Simulation summary

DD-RSH-CAM with spin-orbit coupling predicts that Lu2Ge2O7 (C2/m) has a calculated excess of the smallest direct bandgap over the fundamental bandgap at the DD-RSH-CAM level of 0.00 eV. DD-RSH-CAM with spin-orbit coupling gives sulvanite-type VCu3Te4 a calculated excess of the smallest direct bandgap over the fundamental bandgap at the DD-RSH-CAM level of 0.28 eV. DD-RSH-CAM with spin-orbit coupling predicts that Ga5P3Se3 (Pmm2) has a calculated excess of the smallest direct bandgap over the fundamental bandgap at the DD-RSH-CAM level of 0.11 eV. DD-RSH-CAM with spin-orbit coupling predicts that ordered Cd0.8Zn0.2S (R3m) has a calculated excess of the smallest direct bandgap over the fundamental bandgap at the DD-RSH-CAM level of 0.00 eV. DD-RSH-CAM with spin-orbit coupling predicts that M-type TaLuO4 has a calculated excess of the smallest direct bandgap over the fundamental bandgap at the DD-RSH-CAM level of 0.14 eV. DD-RSH-CAM with spin-orbit coupling predicts that ordered Mg0.8Cd0.2Te (P3m1) has a calculated excess of the smallest direct bandgap over the fundamental bandgap at the DD-RSH-CAM level of 0.00 eV. DD-RSH-CAM with spin-orbit coupling gives BeAg2GeSe4 (I-4) a calculated excess of the smallest direct bandgap over the fundamental bandgap at the DD-RSH-CAM level of 0.01 eV. DD-RSH-CAM with spin-orbit coupling predicts that cubic perovskite SrSiO3 has a calculated excess of the smallest direct bandgap over the fundamental bandgap at the DD-RSH-CAM level of 0.61 eV. DD-RSH-CAM predicts that ScO2 (C2/m) has a calculated excess of the smallest direct bandgap over the fundamental bandgap at the DD-RSH-CAM level of 0.15 eV. DD-RSH-CAM with spin-orbit coupling predicts that Ga2GeO5 (P-1) has a calculated excess of the smallest direct bandgap over the fundamental bandgap at the DD-RSH-CAM level of 0.07 eV. DD-RSH-CAM with spin-orbit coupling predicts that WK2O4 (C2/m) has a calculated excess of the smallest direct bandgap over the fundamental bandgap at the DD-RSH-CAM level of 0.22 eV. DD-RSH-CAM with spin-orbit coupling predicts that Hf7Ba2O16 (R-3) has a calculated excess of the smallest direct bandgap over the fundamental bandgap at the DD-RSH-CAM level of 0.23 eV.